We ran DFT (PBE) on Al2 Ni1 Ru1(110) surface in P4/mmm, tetragonal (4.2-Å-thick slab) and found that its work function φ is 4.8 eV.
When I1 Te17 in C2, monoclinic is calculated with DFT-LDA, the calculated energy gap between occupied and unoccupied states is 0.000 eV.
We ran WC on O_{N} (next to 1 Ge and 2 Si) in ordered Ge₁.₅Si₁.₅N₄ in P6̄, hexagonal (1 of 24 replaced) (remark: doubtful: it includes the strain energy of another functional's geometry) and found that its energy of substitution is 0.0 eV.
When V_{Zn}⁰ (next to 8 Cd, 2 Pd and 2 Zn) in Cd4 Pd1 Pt1 Zn2 in Pmm2, orthorhombic (pure-element reservoirs, 32-atom supercell) is calculated with r2SCAN+rVV10 (remark: doubtful: it includes the strain energy of another functional's geometry), the E_form is 0.3 eV.
We ran DFT (PBEsol) on Al5 In1 N6(010) surface in C2/m, monoclinic (13.3-Å-thick slab) and found that its mean nearest-neighbour (NN) spacing is 1.984 Å, its extent of the slab's atomic coordinates along the surface normal is 11.90 Å and its minimum distance between any two atoms is 1.946 Å.
When Cu substituting for Ni (9-fold site) in YNiAl in P31m (1 in 9) is calculated with r2SCAN meta-GGA (remark: doubtful: the k-mesh, or the interpolation on it, may be too coarse), the lattice parameter a is 7.052 Å and the lattice parameter c is 3.795 Å.
When a sheet of O4 Sn3 Zn1 in Pmm2, orthorhombic (layer count 1) is calculated with HSE06@PBE, the calculated E_gap is 3.4 eV.
When In2AlN3 in Cmc21 is calculated with DFT (PBEsol), the calculated largest energy gap near the Fermi level is 0.933 eV and the calculated energy gap between occupied and unoccupied states is 0.933 eV.